DFT results

oxygen-vacancy–hydrogen complex near the interface of an amorphous Al2O3 film on amorphous SiO2, 1.2 Å from interface 1 on the amorphous Al2O3 side
functional: r²SCAN
remark: one site in one model; not checked against measurements
H dissociation energy to interstitial H 2.1 Å into a-Al2O3, E_F at the CBM of a-Al2O3: 0.68 eV